Simulation summary

According to DFT (PBEsol), monoclinic Ag₂In [#8] ((001) plane strained biaxially by +2.4%) has a density of states within about 0.2 eV of the Fermi energy of 0.250 states/eV per atom.
At the SevenNet-l3i5 (machine-learned potential) level, tetragonal TiVO₄ [#119] ((110) plane strained biaxially by +1%) shows an E(ε) − E(0) of 1.207 meV per atom and a ⟨σ∥⟩ (tension positive) of 1.631 GPa.